{"formula": "GeSi3O8", "sg": "P-4", "xc": "PBEsol", "theoretical energy band gap [eV]": 5.2}